Simulation summary

We ran PBEsol on Hf4Fe3Ir (P4/mmm) and found that its formation energy is -0.47 eV per atom.